First-principles data

Q: What does r²SCAN give for hexagonal K3Sc2H9 (P63/m, no. 176)?
A: The theoretical band gap is 3.36 eV.

Task: estimate the r²SCAN result for triclinic Gd3Lu4ScH8O8 (P1, no. 1).
Answer: bulk modulus 94 GPa

Task: estimate the PBEsol result for interstitial O in Ti5ZnSb3 (P63/mcm).
Answer: binding energy of one added O atom 2.05 eV, volume that one added O atom takes up 13.3 Å³ and change of the cell's net moment with one O atom added 0.00 μB

Task: estimate the HSE06+D3 result for trigonal In2N2HCl (P-3m1, no. 164).
Answer: net magnetic moment 0.00 μB/atom

Task: estimate the r²SCAN result for MgAlF5 (C2/c).
Answer: density 3.11 g/cm³, energy above competing phases 46 meV/atom and cohesive energy 5.19 eV/atom

Task: estimate the r²SCAN result for NbPtAl (Cmcm).
Answer: shear modulus 114 GPa and Young's modulus 290 GPa

Task: estimate the r²SCAN result for orthorhombic Ti2Si (Fddd, no. 70).
Answer: density 4.41 g/cm³, energy above competing phases 18 meV/atom, cohesive energy 5.38 eV/atom and states at Fermi level 0.49 per eV per atom

Q: What does r²SCAN give for Ga4As2O9 (Pmna)?
A: The formation energy is -1.77 eV/atom.

Task: estimate the r²SCAN result for hexagonal HoScOs4 (P63mc, no. 186).
Answer: formation energy -0.40 eV/atom

Task: estimate the r²SCAN result for a neutral Ba vacancy in orthorhombic BaAg (Pnma, no. 62).
Answer: change of the net moment by a vacancy 0.00 μB

Q: What does r²SCAN give for cubic BaBi3 (Pm-3m, no. 221)?
A: The formation energy is -0.53 eV/atom.

Q: What does r²SCAN give for a (10-1)-oriented surface of monoclinic Y2GeSi (P21/m, no. 11)?
A: The surface energy is 1.06 J/m2.

Q: What does HSE06 give for tetragonal Ca4PbS5 (I4/m, no. 87)?
A: The theoretical least direct gap is 2.99 eV and the theoretical band gap with spin-orbit coupling is 2.37 eV.

Q: What does HSE06 give for monoclinic Li11Nb3WO15(O2) (Cm, no. 8)?
A: The volume is 9.6 Å³/atom.

Task: estimate the r2SCAN+rVV10, for its lowest face result for trigonal CsHf12In3Bi3 (P-3m1, no. 164).
Answer: surface energy 0.16 J/m² and work function 2.14 eV

Task: estimate the r²SCAN result for a (201)-oriented surface of monoclinic Cu4Mg4NiO9 (Cm, no. 8).
Answer: surface energy 0.95 J/m2

Q: What does r2SCANh give for schiavinatoite (NbBO4)?
A: The theoretical band gap is 4.03 eV.

Task: estimate the r2SCAN+U result for triclinic Ba4Mn4MoO3(PO4)(P2O7)3 (P1, no. 1) (remark: the magnetic order is undecided).
Answer: largest atomic moment 4.22 μB, magnetisation 0.02 T and lead of parallel spins over the best other order -3 meV per magnetic atom

Q: What does r²SCAN give for a neutral N vacancy in monoclinic In4AlN5 (Cm, no. 8)?
A: The change of the net moment by a vacancy is 0.00 μB.

Q: What does r²SCAN give for dhcp La (P63/mmc)?
A: The bulk modulus is 23 GPa.
When La (P63/mmc) is measured, the bulk modulus is 26.6 GPa (298 K).

Task: estimate the r²SCAN result for tetragonal PbYO (P4/nmm, no. 129).
Answer: energy above competing phases 6 meV/atom and states at Fermi level 0.18 per eV per atom

Q: What does r²SCAN give for a (310)-oriented surface of cubic Ni3SnN (Pm-3m, no. 221) (non-spin-polarized)?
A: The surface energy is 0.78 J/m2.

Q: What does r²SCAN give for ZrGa2Al (P4/mmm)?
A: The net magnetic moment is 0.00 μB/atom.

Task: estimate the r²SCAN result for monoclinic Eu3(BO3)2 (C2/c, no. 15).
Answer: net magnetic moment 1.91 μB/atom